First-principles data

According to DD-PBE0 on HSE06 geometries, Ca on Al's site next to Hf on Al's site in wurtzite AlN (P63mc) (charge +1, spin 1/2, about C1 symmetry, nucleus: Ca with 5 N at 2.16 to 2.76 Å, part of the defect, 2.19 Å from the atom with the most spin) (remark: the isotropic part lacks core polarization) has an isotropic ⁴³Ca hyperfine coupling a of -17.5 MHz and an axial ⁴³Ca hyperfine coupling b (A∥ = a + 2b) of -8.95 MHz.